revPBE gives AgCs2F4 (space group Cmce, #64) a local spin moment on Ag of 0.51 μ_B.